YCoSi2 in Cmcm by r2SCAN -> shear modulus 65.0 GPa, Young's modulus 168 GPa, Poisson ratio 0.29, density 5.26 g/cm³, hydrostatic bulk modulus 132 GPa, universal anisotropy index 0.18
Pd6S in P-31c, trigonal by r2SCAN -> shear modulus 31.7 GPa, Young's modulus 89.0 GPa, Poisson ratio 0.40, density 10.4 g/cm³, hydrostatic bulk modulus 152 GPa, universal anisotropy index 2.8
Zr4ON3 in Cmmm by r2SCAN -> shear modulus 129 GPa, Young's modulus 328 GPa, Poisson ratio 0.27, density 7.25 g/cm³, hydrostatic bulk modulus 240 GPa, universal anisotropy index 0.57
Mg2PtSn2 in C2/m, monoclinic by r2SCAN -> shear modulus 15.2 GPa, Young's modulus 41.9 GPa, Poisson ratio 0.38, density 7.26 g/cm³, hydrostatic bulk modulus 55.8 GPa, universal anisotropy index 5.5